Simulation summary

Within r²SCAN+rVV10, Ge$_{5}$Se$_{2}$ [Cmmm] is found to have a heat of formation of -0.01 eV atom⁻¹.